Relaxed structures from a DFT study of the gas-phase oxygen transfer Ru(CO)3 + N2O → RuO(CO)3 + N2

They can include metastable forms and fragments. Learned potentials proposed many of the starting structures.

A free molecule (3 C, 4 O and 1 Ru atoms, singlet), relaxed in ωB97X-D3(BJ):
8
pbc="F F F"
Ru -0.236 0.392 0.714
C -0.255 1.131 -1.035
O -0.306 1.661 -2.044
C 1.489 -0.32 0.342
O 2.554 -0.71 0.219
C -0.992 -1.201 0.007
O -1.515 -2.155 -0.336
O -0.74 1.201 2.133

The reactants' complex (3 C, 2 N, 4 O and 1 Ru atoms, singlet), relaxed in ωB97X-D3(BJ):
10
pbc="F F F"
Ru 0.447 -0.037 0.252
C 1.661 -0.894 1.37
O 2.437 -1.389 2.053
C 0.803 -1.351 -1.099
O 0.878 -2.248 -1.808
C -0.68 0.287 1.77
O -1.423 0.292 2.642
N -0.752 1.133 -1.035
N -1.364 1.768 -1.714
O -2.007 2.441 -2.431

An intermediate (3 C, 2 N, 4 O and 1 Ru atoms, singlet), relaxed in ωB97X-D3(BJ):
10
pbc="F F F"
Ru -0.449 -0.018 0.379
C 0.911 0.585 1.507
O 1.804 0.951 2.124
C -0.073 -0.25 -1.621
O -1.231 -0.712 -1.478
C -0.92 1.768 0.069
O -1.207 2.856 -0.114
N 0.309 -3.096 0.838
N 0.055 -2.046 0.689
O 0.801 -0.038 -2.393
